C$_2$H$_6$(ads) → C$_2$H$_5$(ads) + H(ads) on the Rh(211) surface; r2SCAN+rVV10//rev-vdW-DF2 (remark: not checked against measurements; the slab's lower magnetic state isn't used); reaction energy (each species adsorbed separately) -0.36 eV
reaction Ru(dmbd)(CO)3* → Ru(CO)3* + dmbd* on Ru(10-11), dmbd: 2,3-dimethylbutadiene; rev-vdW-DF2 (remark: this method puts whole depositions too far uphill; a ligand is bound by another atom than usual); reaction energy (each species adsorbed separately) -0.37 eV
the reaction SiF2I2* → SiF2I* + I* on Si-terminated CoSi2(111); rev-vdW-DF2 (remark: not checked against measurements); reaction energy (each species adsorbed separately) -1.38 eV
formation of cyclo[CH$_2$CH$_2$CHCHCH]* and H* from cyclo[CH$_2$CH$_2$CH$_2$CHCH]* on the W(110) facet; r2SCAN+rVV10//rev-vdW-DF2 (remark: not checked against measurements); reaction energy (each species adsorbed separately) -0.40 eV
amorphous Si$_3$N$_4$, surface groups: 4.3 NH$_2$/nm² + 4.3 NH/nm², reaction N-H* + Ru(tmm)(CO)3 → N-Ru(CO)3(tmm·H)* (Ru(tmm)(CO)3 = tricarbonyl(trimethylenemethane)ruthenium) at a full inhibitor layer of HCOOH (bound by HCOOH + NH2* → CHO2* + NH3; 4.3 per nm²), less one molecule per cell,, A = 1.16 nm² per cell; optB88-vdW//r2SCAN+rVV10 (remark: not checked against measurements; its edge-sharing tetrahedra may be unusually reactive; one patch of a glass that a learned potential made; the slab has a lower form); reaction energy (from the separated reactants to the adsorbed products) -0.25 eV
pristine Mo(110), reaction MoCl5 → MoCl4* + Cl* at a full inhibitor layer of trimethoxy(propyl)silane (bound by Si(nPr)(OMe)3 → SiC5H13O2* + CH2O* + ½ H2; 2.0 per nm²), A = 1.54 nm² per cell; optB88-vdW//r2SCAN+rVV10 (remark: not checked against measurements; the inhibitors move aside, over an unknown barrier); reaction energy (from the separated reactants to the adsorbed products) -3.53 eV
BBB_ads → B2_ads + B_ads on silicon-terminated NiSi$_2$(111); rev-vdW-DF2 (remark: not checked against measurements; the surface itself rearranges); reaction energy (each species adsorbed separately) 1.02 eV
the reaction SiH3OC(CH3)(CHC(CH3)(O))* → SiH2OC(CH3)(CHC(CH3)(O))* + H* on Co(0001); RPBE//rev-vdW-DF2 (remark: not checked against measurements; a lower, chelated state may have been missed); reaction energy (each species adsorbed separately) -1.29 eV